DD-PBE0 on HSE06 geometries gives the (W_Hf–H_i) defect complex in HZO (Pc) (polar orthorhombic phase, Hf and Zr in alternate (001) planes, charge -2, spin 1/2, about C1 symmetry, nucleus: H with 1 W at 1.71 Å, 1 Zr at 2.16 Å and 1 Hf at 2.21 Å, part of the defect, 1.71 Å from the atom with the most spin) an isotropic ¹H hyperfine coupling a of -31.2 MHz, an axial ¹H hyperfine coupling b (A∥ = a + 2b) of 10.3 MHz and a net spin on the atom (in its Voronoi cell) of 0.030 electrons.
PBEsol on HSE06 geometries gives the (Mg_B–H_i) defect complex in boron nitride (F-43m) (charge +1, spin 1/2, about Cs symmetry, nucleus: H with 1 N at 1.00 Å, part of the defect, 3.92 Å from the atom with the most spin) (remark: probably depends on the cell's size) an isotropic ¹H hyperfine coupling a of -0.71 MHz, an axial ¹H hyperfine coupling b (A∥ = a + 2b) of 0.56 MHz and a net spin on the atom (in its Voronoi cell) of 0.000 electrons.